DFT results

Y9Al3SO2 (P-3m1)
functional: LDA
remark: doubtful: it includes the strain energy of another functional's geometry
energy relative to the composition-weighted average of Y3AlO and Y3AlS in their Pm-3m forms: 6.151 meV/atom